Ga4CdAs4Te (space group R3m) by optB88-vdW -> atomic volume 26.3 Å^3/atom
Al4P3N (space group P-43m) by LAK -> atomic volume 17.6 Å^3/atom